Relaxed structures from a DFT study of an N vacancy near the interface of Si3N4 on GaN(1-100)

They can include metastable forms and reference structures, such as a clean host or a free molecule. Learned potentials proposed many of the starting structures, and made any amorphous part.

A periodic cell (Ga160H36N299Si100, net moment 1 μB), relaxed in HSE06:
595
Lattice="12.7344 10.3688 0 -12.7344 10.3688 0 -0.7444 -0.0573 24.4299" pbc="T T T"
H -5.029 9.911 0
Ga -8.056 12.805 0.445
Ga 4.683 12.796 0.444
Ga -1.795 2.44 0.53
N 4.551 4.495 0.505
Ga -1.8 12.809 0.528
Ga -4.954 12.971 0.451
Ga 7.785 12.966 0.451
N 4.558 14.844 0.53
N -11.31 9.619 0.617
N 1.415 9.609 0.586
Ga 1.461 12.892 0.636
Ga 1.464 2.537 0.66
N -5.042 4.612 0.705
N 1.294 4.583 0.69
N -1.905 9.695 0.704
N 10.842 9.694 0.69
N -1.911 14.829 0.749
N 1.292 14.943 0.688
N -5.05 14.987 0.692
N -1.904 4.457 0.756
N 4.725 9.701 0.833
Ga -1.905 7.729 0.936
Ga 1.275 7.692 0.902
Ga -8.185 7.757 0.934
Ga 4.545 7.761 0.907
N -8.005 9.698 0.857
Ga -1.9 18.097 0.927
Ga 1.276 18.061 0.903
Ga -5.024 7.716 0.969
Ga 7.71 7.718 0.954
N -4.973 9.656 0.985
N 7.764 9.657 0.974
Ga -0.198 10.335 1.51
Ga 12.538 10.339 1.52
N -3.403 12.324 1.544
N -0.192 12.29 1.547
N 9.336 12.32 1.542
N -0.192 1.924 1.556
Ga 2.95 5.143 1.569
Ga -9.707 10.348 1.638
Ga 3.019 10.342 1.613
N -9.641 12.31 1.598
N 3.087 12.303 1.583
N -6.488 12.37 1.575
N 6.249 12.362 1.572
Ga 2.95 15.508 1.574
Ga -3.455 5.14 1.743
Ga -0.289 5.146 1.69
Ga 6.096 5.138 1.674
N 2.911 7.094 1.741
Ga -3.39 10.386 1.744
Ga 9.351 10.382 1.733
Ga -3.462 15.511 1.735
Ga -0.293 15.516 1.688
Ga 6.103 15.501 1.688
N -6.636 7.068 1.841
N -0.319 7.106 1.842
N 6.093 7.074 1.823
Ga -6.521 10.431 1.794
Ga 6.212 10.424 1.782
N -0.321 17.474 1.845
N 2.909 17.459 1.753
N -3.456 7.079 1.885
N -3.457 17.45 1.872
Ga -0.214 2.544 3.435
Ga 3.021 2.566 3.445
N 2.97 4.521 3.435
N -0.209 9.722 3.416
Ga -3.398 12.93 3.444
Ga -0.213 12.911 3.428
Ga 3.018 12.929 3.434
Ga 9.337 12.926 3.444
N 2.967 14.884 3.437
N -0.21 20.09 3.422
N -0.243 4.496 3.511
N -9.76 9.704 3.472
N 2.973 9.705 3.456
Ga -6.556 12.947 3.453
Ga 6.178 12.941 3.451
N -6.61 14.887 3.501
N -3.432 14.87 3.544
N -0.244 14.864 3.507
N 6.126 14.881 3.511
N -3.43 4.498 3.55
Ga 2.936 7.74 3.559
Ga -6.609 7.755 3.623
Ga -0.257 7.762 3.615
Ga 6.124 7.754 3.61
Ga 9.309 7.754 3.644
N -6.571 9.719 3.587
N -3.383 9.718 3.558
N 6.162 9.718 3.577
N 9.353 9.717 3.55
Ga -0.258 18.13 3.617
Ga 2.934 18.107 3.569
Ga -3.426 7.754 3.653
N -1.8 1.928 4.392
N 1.398 1.935 4.368
Ga 1.371 5.143 4.402
Ga 4.534 5.159 4.427
Ga -1.772 10.349 4.421
Ga 1.376 10.349 4.373
Ga 10.96 10.348 4.422
Ga -11.36 10.35 4.381
Ga -8.186 10.353 4.442
Ga 4.547 10.351 4.432
N -8.145 12.305 4.409
N -4.977 12.307 4.411
N -1.798 12.299 4.389
N 1.398 12.303 4.364
N 4.586 12.303 4.404
N 7.757 12.303 4.41
Ga 1.369 15.51 4.403
Ga 4.532 15.524 4.43
Ga -1.825 5.143 4.461
Ga -5.02 5.154 4.464
N -8.215 7.11 4.495
N -5.026 7.106 4.532
N -1.832 7.1 4.532
N 1.353 7.102 4.477
N 4.52 7.113 4.489
N 7.707 7.109 4.523
Ga -4.976 10.358 4.473
Ga 7.758 10.354 4.467
Ga -5.021 15.526 4.459
Ga -1.825 15.512 4.458
N -1.835 17.469 4.531
N 1.35 17.469 4.481
Ga 1.386 2.56 6.235
N -11.361 9.702 6.228
N 1.376 9.703 6.222
Ga 1.387 12.928 6.233
Ga -1.801 2.553 6.258
N -5.013 4.514 6.294
N -1.822 4.504 6.296
N 1.381 4.513 6.252
N 4.553 4.524 6.269
Ga -5.015 7.749 6.346
Ga -1.827 7.739 6.344
Ga 1.364 7.742 6.3
Ga 7.719 7.749 6.34
Ga -8.196 7.752 6.32
Ga 4.539 7.754 6.315
N -8.192 9.71 6.27
N -4.984 9.705 6.286
N -1.782 9.699 6.261
N 4.543 9.711 6.263
N 7.751 9.705 6.282
N 10.951 9.698 6.262
Ga -8.162 12.941 6.261
Ga -4.984 12.937 6.27
Ga -1.798 12.923 6.257
Ga 4.57 12.939 6.258
Ga 7.748 12.934 6.269
N -5.011 14.886 6.291
N -1.822 14.873 6.294
N 1.38 14.881 6.253
N 4.55 14.891 6.271
Ga -1.828 18.107 6.343
Ga 1.362 18.11 6.304
N -0.197 1.917 7.186
Ga -3.422 5.14 7.226
Ga -0.214 5.134 7.195
Ga 2.965 5.154 7.203
Ga 6.138 5.16 7.222
N -6.61 7.113 7.247
N -3.426 7.094 7.248
N -0.223 7.091 7.219
N 2.949 7.109 7.221
N 6.124 7.115 7.244
Ga -12.93 10.331 7.189
Ga -9.786 10.347 7.178
Ga -3.381 10.337 7.171
Ga -0.192 10.332 7.185
Ga 2.95 10.347 7.174
Ga 9.353 10.335 7.174
Ga -6.588 10.355 7.166
Ga 6.146 10.354 7.163
N -9.761 12.303 7.184
N -6.578 12.311 7.208
N -3.387 12.293 7.194
N -0.196 12.287 7.187
N 2.973 12.303 7.185
N 6.154 12.309 7.208
N 9.344 12.291 7.194
Ga -3.42 15.509 7.227
Ga -0.215 15.502 7.197
Ga 2.963 15.521 7.206
Ga 6.135 15.527 7.224
N -3.429 17.463 7.246
N -0.226 17.459 7.221
N 2.948 17.476 7.225
Ga -0.191 2.532 9.049
N -0.208 4.484 9.031
N 2.985 4.53 9.05
Ga -0.241 7.722 9.044
Ga -9.783 7.751 9.05
Ga 2.952 7.753 9.046
N -9.776 9.709 9.011
N -6.584 9.723 8.975
N -3.39 9.678 8.98
N -0.18 9.679 9.021
N 2.961 9.71 9.007
N 6.151 9.723 8.975
N 9.347 9.677 8.985
Ga -9.752 12.949 9.033
Ga 2.982 12.948 9.037
N -0.207 14.851 9.034
Ga -0.241 18.089 9.047
N -0.182 20.047 9.026
Ga -3.388 2.549 9.05
N -3.439 4.498 9.066
Ga -3.446 7.723 9.081
Ga -6.603 7.766 9.078
Ga 6.131 7.766 9.078
Ga -3.384 12.918 9.052
Ga -0.187 12.899 9.052
Ga -6.57 12.959 9.066
Ga 6.161 12.958 9.067
N -6.587 14.903 9.061
N -3.434 14.867 9.068
N 2.983 14.897 9.054
N 6.143 14.902 9.064
Ga -3.447 18.09 9.08
Ga -1.821 5.092 9.95
N -1.839 7.045 9.946
Ga -4.978 10.348 9.869
Ga -1.799 10.286 9.903
Ga 7.756 10.347 9.873
Ga 10.937 10.285 9.914
Ga -8.168 10.398 9.871
Ga 4.566 10.397 9.872
N -1.841 17.41 9.944
N -1.785 1.874 9.971
N 1.419 1.906 9.993
Ga 1.379 5.129 9.962
Ga -5.025 5.152 10.043
Ga 4.577 5.173 10.014
N -8.201 7.124 9.987
N -5.04 7.104 10.039
N 1.351 7.09 9.95
N 4.531 7.126 9.987
N 7.694 7.102 10.038
Ga -11.338 10.318 9.995
Ga 1.398 10.317 9.991
N -1.78 12.241 9.975
N -4.969 12.311 9.996
N 1.42 12.271 10
N 7.761 12.311 9.995
N -8.179 12.358 10.006
N 4.553 12.357 10.014
Ga -5.021 15.519 10.045
Ga -1.816 15.455 9.959
Ga 1.378 15.494 9.968
Ga 4.574 15.539 10.021
N 1.352 17.456 9.952
N -4.977 9.683 11.635
N 7.76 9.679 11.639
N -8.119 9.776 11.642
N 4.614 9.774 11.644
N -1.791 9.582 11.679
N 10.954 9.579 11.695
Ga -1.755 2.46 11.828
Ga 1.46 2.526 11.837
N -1.826 4.404 11.756
N 1.406 4.471 11.786
Ga -1.896 7.641 11.772
Ga 1.296 7.727 11.757
Ga -8.248 7.82 11.788
Ga 4.48 7.817 11.792
Ga -1.748 12.812 11.839
Ga 1.466 12.879 11.85
N -1.819 14.755 11.767
N 1.41 14.823 11.789
Ga -1.893 18.002 11.769
Ga 1.296 18.095 11.76
N -5.077 4.545 11.905
N 4.612 4.614 11.879
Ga -5.08 7.761 11.897
Ga 7.654 7.756 11.897
N -11.302 9.686 11.858
N 1.435 9.683 11.854
Ga -8.166 13.035 11.871
Ga -4.929 12.957 11.861
Ga 4.567 13.033 11.883
Ga 7.799 12.96 11.859
N -5.067 14.909 11.908
N 4.608 14.981 11.891
Ga -6.507 10.412 12.545
Ga 6.226 10.406 12.546
Ga -3.375 10.14 12.614
Ga 9.363 10.139 12.621
N -6.557 12.333 12.645
N -0.296 17.308 12.643
Ga -0.232 4.977 12.715
N -0.295 6.979 12.666
N 2.844 7.092 12.72
Ga -0.232 10.228 12.74
N 6.177 12.328 12.65
Ga -0.223 15.302 12.732
N 2.857 17.461 12.709
N -0.093 1.859 12.756
Ga -3.402 4.958 12.784
Ga 2.947 5.159 12.765
N -3.463 6.939 12.767
Ga -12.96 10.249 12.756
Ga -9.597 10.33 12.763
Ga 3.135 10.325 12.766
N -3.343 12.097 12.795
N 9.387 12.1 12.785
N -0.081 12.195 12.775
Ga -3.394 15.317 12.793
Ga 2.941 15.524 12.774
N -3.459 17.3 12.765
N -6.731 7.373 12.936
N 6.001 7.363 12.931
Ga -6.613 5.302 13.043
Ga 6.125 5.292 13.038
N -9.699 12.292 12.977
N 3.038 12.289 13.002
H -6.566 12.509 13.65
H 6.171 12.505 13.655
N 3.837 9.146 14.13
N -8.89 9.163 14.135
H -0.794 9.818 14.113
Si -10.06 7.977 14.23
Si 2.657 7.969 14.248
N -3.779 9.194 14.194
N 8.963 9.185 14.202
H -0.756 20.256 14.152
Si -0.301 7.455 14.337
Si -0.291 17.769 14.307
N -3.436 3.878 14.362
N -0.287 4.067 14.357
N 3.189 4.335 14.41
Si -3.463 7.54 14.445
Si 5.454 8.54 14.356
Si -7.276 8.558 14.355
N -6.359 9.973 14.374
N 6.37 9.957 14.372
N -3.399 14.239 14.376
N -0.239 14.37 14.38
N 3.148 14.71 14.432
Si -3.45 17.899 14.441
Si -3.148 2.19 14.503
Si -0.097 2.401 14.461
Si -3.131 12.547 14.516
Si -0.069 12.703 14.496
Si -9.818 13.024 14.649
N 1.059 18.804 14.616
N 1.061 8.479 14.672
Si 2.918 13.021 14.682
N -1.867 7.52 14.98
N -6.694 15.338 14.983
N 6.008 15.383 14.99
N -1.847 17.867 14.964
N -1.561 1.793 15.119
N -1.548 12.115 15.134
Si -4.849 10.04 15.185
Si 7.88 10.031 15.182
N 1.405 2.148 15.396
N 0.295 16.644 15.439
H -1.548 0.874 15.541
Si 4.497 4.398 15.518
N -4.318 6.314 15.486
N 0.264 6.329 15.477
N 1.443 12.415 15.462
Si 4.469 14.81 15.529
N -4.297 16.673 15.487
H -1.556 11.201 15.569
N -4.132 11.59 15.632
N 8.598 11.586 15.62
N 2.858 7.131 15.706
N 5.58 7.535 15.733
N 2.884 17.524 15.696
Si -3.558 4.676 15.847
N -7.155 7.59 15.759
N -8.458 13.007 15.807
N 4.29 13.046 15.815
Si -0.361 4.841 15.859
Si -3.532 15.04 15.859
Si -0.334 15.171 15.867
H -1.793 17.637 15.948
Si -5.978 6.315 16.034
Si 6.774 6.282 16.024
H -1.82 7.262 15.958
Si 1.28 17.812 16.101
Si 1.268 7.473 16.16
N -1.964 4.842 16.508
N -5.02 9.043 16.546
N 7.695 9.037 16.542
H -5.386 13.879 16.47
H 7.332 13.871 16.468
N -1.936 15.212 16.519
Si -8.533 7.131 16.7
Si 4.2 7.074 16.673
H -5.99 8.777 16.677
H 6.725 8.785 16.687
N -4.47 3.545 16.874
N -10.508 10.488 16.91
N -4.457 13.918 16.886
N 4.279 5.345 16.975
N 4.27 15.759 16.993
Si 1.618 1.766 17.143
H 1.578 4.868 17.118
H 1.603 15.188 17.133
N 0.644 4.49 17.228
Si 1.628 12.085 17.245
N 0.659 14.836 17.25
N 2.252 10.447 17.295
Si -4.062 12.242 17.302
Si 8.683 12.242 17.288
Si 3.876 9.756 17.372
H 9.934 9.728 17.548
Si -8.314 12.614 17.476
Si 4.46 12.668 17.481
H -2.813 9.779 17.618
N 0.797 18.397 17.573
N 0.829 7.958 17.695
N -6.128 6.285 17.899
N 6.623 6.25 17.88
Si 8.557 9.451 17.935
Si -11.694 9.727 17.865
N 4.919 11.049 17.948
Si -4.2 9.469 17.959
N -0.626 9.916 18.026
N -7.954 10.979 18.037
N -0.686 20.32 17.952
Si -1.897 5.334 18.116
N -8.892 8.11 18.087
N 3.859 8.087 18.058
Si -9.305 9.854 18.11
N -9.887 12.901 18.141
Si -1.861 15.707 18.128
Si 5.384 5.093 18.246
Si 1.14 9.609 18.226
N 2.882 12.919 18.154
N -7.11 13.66 18.24
N 0.242 2.003 18.278
N -2.613 2.12 18.277
N -1.881 7.027 18.272
N -4.993 11.037 18.305
N 7.811 11.028 18.311
N -2.614 12.468 18.29
N 5.641 13.711 18.255
Si 5.376 15.489 18.261
N -1.82 17.401 18.313
N 0.258 12.347 18.351
Si -0.696 8.186 18.491
Si -0.65 18.585 18.474
Si -1.224 1.053 18.715
Si 0.362 3.706 18.721
H 2.374 6.171 18.849
Si -1.224 11.382 18.75
Si 0.376 14.06 18.752
H 2.335 16.566 18.862
N -3.417 5.119 18.977
N -4.287 8.085 18.976
N 8.468 8.069 18.957
Si -6.525 10.659 19.029
Si 6.269 10.675 19.004
N -3.391 15.495 18.972
N -1.166 4.229 19.237
N -10.644 9.853 19.247
N -1.152 14.592 19.248
Si -5.89 7.528 19.282
Si 6.859 7.518 19.256
N 6.053 9.025 19.318
Si -2.773 3.515 19.413
Si -3.221 6.832 19.392
Si 3.423 7.027 19.393
N -6.703 9.024 19.413
Si -2.762 13.881 19.413
Si -3.194 17.202 19.39
Si 3.417 17.377 19.416
N 4.788 5.887 19.696
N 4.763 16.237 19.718
Si 2.752 2.905 19.857
N 1.56 4.184 19.908
H -5.215 4.368 19.907
H 5.236 8.956 19.914
Si -6.946 13.153 19.91
Si 5.809 13.16 19.911
Si 2.782 13.261 19.868
N 1.583 14.537 19.927
H -5.224 14.723 19.892
N -0.304 8.249 20.145
H -7.4 8.955 20.148
N -0.147 18.742 20.083
Si 1.34 8.915 20.413
N -1.737 10.8 20.388
N 11.055 10.837 20.367
Si -11.254 8.934 20.526
N -6.726 11.559 20.512
N 6.04 11.559 20.491
N 4.327 13.643 20.523
N -8.428 13.666 20.498
N -5.78 14.221 20.586
N 6.963 14.232 20.599
N 2.764 7.922 20.733
N -9.924 7.832 20.818
N -3.286 2.83 20.934
N -3.287 13.204 20.937
H -0.67 3.365 20.955
N -2.813 6.875 21.022
N -5.874 7.241 21.009
N 6.871 7.256 20.988
N 2.131 12.137 20.974
N -10.622 12.201 21.002
H -0.688 13.741 20.97
N -2.766 17.252 21.012
Si 4.778 4.83 21.094
Si 4.787 15.182 21.122
H -2.086 6.186 21.227
Si -0.934 9.466 21.186
H -2.06 16.545 21.226
Si -0.864 19.881 21.169
H -5.751 6.282 21.295
H 6.942 6.295 21.281
Si 1.742 5.006 21.447
H -9.962 11.539 21.383
H 2.846 11.594 21.446
N -0.639 12.884 21.507
Si 1.756 15.344 21.471
Si -2.112 1.715 21.561
N -0.639 2.552 21.56
Si -2.128 12.069 21.559
N 3.345 5.284 21.836
N -12.045 9.784 21.814
N 0.647 9.78 21.756
Si -4.71 3.239 21.883
Si -4.717 13.609 21.876
N 3.353 15.589 21.886
Si 0.95 12.671 22.113
Si 0.957 2.342 22.151
N 1.153 6.414 22.335
Si -6.856 11.389 22.3
Si 5.889 11.389 22.287
Si 2.601 7.494 22.446
Si -2.99 7.819 22.402
Si -5.817 8.274 22.449
Si 6.928 8.283 22.432
N 1.16 16.743 22.368
Si -2.963 18.198 22.385
H -1.167 3.923 22.473
H -1.185 14.263 22.477
Si 2.614 17.816 22.507
N -1.766 19.429 22.526
N -1.784 9.04 22.574
N 8.508 9.038 22.645
N 1.206 14.266 22.645
N 1.223 3.944 22.653
N -4.243 9.038 22.658
N -7.005 9.599 22.674
N 5.738 9.606 22.665
N -7.171 15.244 22.671
N 5.58 15.227 22.693
N -4.287 4.6 22.868
N -1.283 4.863 22.867
N -5.627 12.484 22.908
N 7.115 12.479 22.906
N -4.296 14.977 22.856
N -1.29 15.204 22.864
N -10.054 9.184 23.11
N 2.672 9.21 23.068
N -2.608 11.689 23.201
N 10.137 11.692 23.197
Si 1.192 10.077 23.334
N -8.314 11.632 23.303
N 4.421 11.64 23.282
Si 0.332 5.22 23.42
Si 4.056 5.333 23.407
Si -2.925 10.02 23.401
Si 9.829 10.023 23.383
Si -11.522 10.09 23.385
Si 0.328 15.546 23.422
Si 4.075 15.671 23.439
Si -5.739 5.338 23.53
Si -8.559 9.93 23.534
Si 4.172 9.937 23.51
N 1.005 11.751 23.532
Si -5.751 15.713 23.514
N 1.024 1.403 23.559
Si -2.785 5.157 23.588
N 3.721 6.966 23.643
N 6.886 7.041 23.635
Si -2.791 15.527 23.579
N -2.873 6.815 23.747
N -8.994 6.932 23.684
N -5.85 7.035 23.652
N -2.847 17.19 23.73
H -0.002 6.803 24.082
H 0.008 17.191 24.077
H 6.963 9.856 24.42
